When Sc<sub>2</sub>Au (Pnma) is calculated with r²SCAN, the Fermi-level density of states g(E<sub>F</sub>) in the presence of SOC is 0.51 per eV per atom.

When C18H34N4NiO14 (P-1) is calculated with r2SCAN+rVV10, the enthalpy of formation is -0.6 eV per atom.

We ran r²SCAN on Ti8In2Sb (C2/m) and found that its electric field gradient V<sub>zz</sub> at In is -8.73 ×10²¹ V/m², its In quadrupolar asymmetry parameter η<sub>Q</sub> is 0.34, its size of the In NMR quadrupolar coupling C<sub>Q</sub> is 163 MHz, its maximum indium nuclear quadrupole resonance (NQR) frequency is 26.9 MHz, its electric field gradient V<sub>zz</sub> at Sb is 4.40 ×10²¹ V/m² and its Sb quadrupolar asymmetry parameter η<sub>Q</sub> is 0.73.

We ran r²SCAN on Cs2KCo(CN)6 (P21/c) and found that its hole effective mass m<sub>h</sub>* at 3° from the (100) normal is 40 m0, its m*<sub>h</sub>,b is 48 m0 and its hole effective mass at 3° from the c axis is 50 m0.